Formula; Symmetry; Case; Functional; Remark; E_vac − E_VBM [eV]
Cd1 S1 Te2 Zn2 (1 0 0) surface; I-4m2; film 4.2 angstroms in thickness; r2SCAN+D3(BJ)-ATM; -; 5.26
Bi2 S1 Se2; R3m; nanosheet, 2L; r2SCAN+rVV10; doubtful; 6.41
Ag2 S3 Si1 (1 0 0) surface; Cmc2_1; film 17.1 angstroms in thickness; HLE17; -; 7.23
Mg1 O5 Si2 (0 0 1) surface; Cmcm; film 9.6 angstroms in thickness; HSE06 hybrid DFT; -; 8.45